r2SCAN+rVV10 predicts that C5H5AgO4 in P21 has a gap slope with pressure of -0.1 meV/GPa, a calculated gap slope with log volume of 0.00 eV, a calculated least direct gap slope with log volume of 0.99 eV and a hydrostatic bulk modulus of 17.1 GPa.